First-principles data

r²SCAN predicts that AlZnMg14 (space group P-6m2) has a ΔEf of 0.01 eV atom⁻¹.
r2SCAN+rVV10 predicts that Rh3Cr2(103) surface (space group I4/mmm) has a surface energy σ of 2.69 J m-2.